Calculations on Nb on Sn's site next to Zn on Sn's site in rutile SnO2 (P42/mnm) (charge 0, spin 1/2, about Cs symmetry, nucleus: Sn with 6 O at 2.01 to 2.08 Å, 4.7 Å from the atom with the most spin) with HSE yield a net unpaired spin inside the atomic Voronoi polyhedron of 0.000 electrons.